Relaxed structures from a DFT study of the aqueous cleavage of the Si-Ge bond of Si(OH)3-Ge(SiH3)3 (a cluster model of SiGe) by HF; 3 further explicit waters

They can include metastable forms and fragments. Learned potentials proposed many of the starting structures.

The reactants' complex (1 F, 1 Ge, 19 H, 6 O and 4 Si atoms, singlet), relaxed in B3LYP-D4 in a continuum of water:
31
pbc="F F F"
O -2.34 -1.127 0.028
Si -0.957 -0.689 0.788
O 0.199 -1.868 0.698
O -1.394 -0.537 2.361
Ge -0.084 1.357 -0.078
Si -1.763 3.053 0.047
Si 0.593 1.122 -2.357
Si 1.817 2.042 1.201
F 0.749 -0.469 4.113
O -1.923 -1.913 -2.564
O 0.618 -2.75 -1.78
O 2.134 -1.724 2.577
H -2.274 -1.385 -0.925
H 0.44 -2.207 -0.214
H -0.693 -0.431 3.039
H -2.218 3.231 1.452
H -1.243 4.356 -0.444
H -2.939 2.677 -0.782
H 1.105 2.417 -2.88
H -0.553 0.697 -3.205
H 1.671 0.107 -2.486
H 2.854 0.977 1.201
H 2.415 3.276 0.626
H 1.43 2.321 2.608
H 1.383 -0.984 3.497
H -1.962 -1.193 -3.215
H -2.52 -2.598 -2.906
H 1.301 -2.254 -2.257
H -0.234 -2.48 -2.193
H 1.517 -1.839 1.807
H 2.871 -1.186 2.244

The products' complex (1 F, 1 Ge, 19 H, 6 O and 4 Si atoms, singlet), relaxed in B3LYP-D4 in a continuum of water:
31
pbc="F F F"
O -1.098 -2.239 0.062
Si -2.533 -1.683 0.571
O -2.972 -0.277 -0.103
O -2.597 -1.631 2.186
Ge 1.126 1.093 0.244
Si 1.915 2.767 1.762
Si 2.173 -0.989 0.774
Si 1.658 1.765 -1.989
F -3.662 -2.783 0.197
O -0.893 0.023 3.433
O -0.221 -1.769 -2.459
O -1.852 0.464 -2.401
H -0.777 -2.083 -0.861
H -0.402 0.961 0.396
H -1.966 -1.026 2.664
H 3.389 2.904 1.628
H 1.293 4.086 1.472
H 1.603 2.4 3.169
H 3.629 -0.761 0.978
H 2.009 -1.982 -0.317
H 1.61 -1.55 2.031
H 0.795 2.893 -2.424
H 3.075 2.213 -2.04
H 1.494 0.64 -2.946
H -0.832 0.82 2.882
H -2.583 0.012 -0.977
H 0.736 -1.615 -2.523
H 0.001 -0.354 3.409
H -0.412 -2.472 -3.101
H -1.243 -0.293 -2.564
H -2.462 0.468 -3.154

An intermediate (1 F, 1 Ge, 19 H, 6 O and 4 Si atoms, singlet), relaxed in B3LYP-D4 in a continuum of water:
31
pbc="F F F"
O 0.805 -0.986 -0.128
Si 0.138 0.529 0.56
O 0.153 -0.226 2.072
O 1.52 1.383 0.07
Ge -1.791 0.46 -0.881
Si -3.625 1.7 0.011
Si -2.488 -1.778 -1.343
Si -1.201 1.454 -2.973
F -0.499 1.989 1.293
O 2.044 -1.843 3.177
O 4.055 0.449 0.443
O 2.951 -1.867 0.76
H 2.019 -1.538 0.344
H -0.19 0.349 2.773
H 1.476 2.326 0.288
H -4.866 1.508 -0.789
H -3.922 1.276 1.407
H -3.322 3.156 0.03
H -3.768 -1.816 -2.101
H -2.689 -2.542 -0.081
H -1.464 -2.498 -2.148
H -2.314 1.414 -3.959
H -0.037 0.746 -3.573
H -0.815 2.879 -2.783
H 0.877 -0.976 -1.094
H 1.285 -1.292 2.855
H 1.654 -2.68 3.475
H 4.575 0.554 -0.369
H 3.174 0.864 0.252
H 3.532 -1.036 0.661
H 2.732 -1.957 1.751

An intermediate (1 F, 1 Ge, 19 H, 6 O and 4 Si atoms, singlet), relaxed in B3LYP-D4 in a continuum of water:
31
pbc="F F F"
O 0.638 -1.092 3.336
Si 1.071 0.277 2.574
O 1.881 0.045 1.176
O -0.206 1.252 2.442
Ge -0.451 -0.973 -1.035
Si -1.637 -1.224 -3.112
Si -2.371 -0.997 0.422
Si 0.139 -3.284 -0.713
F 2.187 0.911 3.54
O -0.543 3.161 0.53
O 3.142 2.008 -0.287
O 0.853 2.047 -1.366
H -0.195 -1.525 3.091
H 1.337 -0.221 0.391
H -0.284 1.954 1.75
H -0.708 -1.451 -4.26
H -2.407 0.009 -3.459
H -2.627 -2.344 -3.168
H -3.016 0.345 0.539
H -3.472 -1.936 0.04
H -1.999 -1.385 1.819
H 0.675 -3.519 0.662
H 1.221 -3.727 -1.646
H -0.966 -4.278 -0.887
H 0.288 2.538 -0.679
H -1.487 3.268 0.324
H -0.233 4.045 0.791
H 3.865 1.678 -0.845
H 2.933 1.281 0.342
H 0.542 1.081 -1.314
H 1.829 2.056 -0.997
